Crystal	Theory	Remark	Result
one Pt atom on unsupported monolayer 1H-MoS2 with a 21.8° tilt boundary of pentagon-heptagon pairs, S-S bonded	r2SCAN+rVV10	not checked against measurements; leaving the opening costs more	energy barrier for passing through the monolayer from the landing site 1.08 eV; ΔE‡ for passage through the sheet from the most stable site 1.83 eV
Cu single atom on defective free-standing 1H-WS2 monolayer with one missing W atom	r2SCAN+rVV10	not checked against measurements; leaving the opening costs more	energy barrier for passing through the monolayer from the landing site 0.09 eV
Mn adatom on a free-standing 1H-WS2 monolayer with a V_S2 column vacancy (top and bottom S of the same column missing)	rev-vdW-DF2 on r2SCAN+rVV10 geometries	not checked against measurements; assumes that the spin changes freely	energy barrier for passing through the monolayer from the landing site 3.40 eV
one Fe atom on a free-standing 1H-MoS2 monolayer with an S tetravacancy, two adjacent sites vacant in both the top and bottom faces	HSE06+rVV10 on r2SCAN+rVV10 geometries	not checked against measurements; assumes that the spin changes freely; leaving the opening costs more	energy barrier for passing through the monolayer from the landing site 2.07 eV
single Zn atom on freestanding pristine monolayer 1H-WS2	HSE06+rVV10 on r2SCAN+rVV10 geometries	not checked against measurements	energy barrier for passing through the monolayer from the landing site 6.33 eV
Cr/h-BN (one Cr atom, pristine unsupported monolayer)	HSE06+rVV10 on r2SCAN+rVV10 geometries	not checked against measurements; assumes that the spin changes freely	energy barrier for passing through the monolayer from the landing site 6.55 eV
single Sb atom on suspended graphene with a one-ring pore (six C atoms removed) and O substituted at its 6 rim sites	rev-vdW-DF2 on r2SCAN+rVV10 geometries	not checked against measurements; assumes that the spin changes freely	energy barrier for passing through the monolayer from the landing site 1.10 eV
single Sb atom on freestanding pristine monolayer 1H-WS2	r2SCAN+rVV10	not checked against measurements; assumes that the spin changes freely	energy barrier for passing through the monolayer from the landing site 8.04 eV
single Mo atom on suspended single-layer 1T-SnS2 with one V_S in the top face	HSE06+rVV10 on r2SCAN+rVV10 geometries	not checked against measurements; from below, a trap on the path costs more to leave; the highest hop lies on one face, not in the crossing	through-sheet diffusion barrier from above, starting at the landing site 1.07 eV; out-of-plane diffusion barrier across the sheet from the bottom side, from the landing site 1.33 eV
one Ni atom on free-standing pristine monolayer 1H-WSe2, at 2% biaxial tension	r2SCAN+rVV10	not checked against measurements	energy barrier for passing through the monolayer from the landing site 1.10 eV
1H-WSe2 monolayer, free-standing, with one top-side Se point vacancy and one K atom	HSE06+rVV10 on r2SCAN+rVV10 geometries	not checked against measurements	through-sheet diffusion barrier from above, starting at the landing site 8.48 eV; out-of-plane diffusion barrier across the sheet from the bottom side, from the landing site 7.94 eV
one Mo atom on free-standing graphene with a divacancy rebuilt as three pentagons and three heptagons	HSE06+rVV10 on r2SCAN+rVV10 geometries	not checked against measurements; the saddle is unconfirmed	energy barrier for passing through the monolayer from the landing site 3.76 eV
one Pd atom on free-standing monolayer 1H-MoS2 with one S vacancy in the top face, under 4% biaxial tensile strain	RPBE on r2SCAN+rVV10 geometries	not checked against measurements; from below, a trap on the path costs more to leave	through-sheet diffusion barrier from above, starting at the landing site 4.08 eV; out-of-plane diffusion barrier across the sheet from the bottom side, from the landing site 2.30 eV
one Rh atom on suspended single-layer 1H-WS2 with a pair of neighbouring V_S in the upper face	RPBE on r2SCAN+rVV10 geometries	not checked against measurements	through-sheet diffusion barrier from above, starting at the landing site 4.22 eV; out-of-plane diffusion barrier across the sheet from the bottom side, from the landing site 2.41 eV
h-BN monolayer, free-standing, with a 21.8° tilt grain boundary of 5- and 7-membered rings with like-atom B-B bonds, and one Sc atom	r2SCAN+rVV10	not checked against measurements; assumes that the spin changes freely	through-sheet diffusion barrier from above, starting at the landing site 2.91 eV; out-of-plane diffusion barrier across the sheet from the bottom side, from the landing site 3.30 eV
single Au atom on freestanding graphene containing a C monovacancy at 4% biaxial tension	HSE06+rVV10 on r2SCAN+rVV10 geometries	not checked against measurements; leaving the opening costs more	energy barrier for passing through the monolayer from the landing site 1.14 eV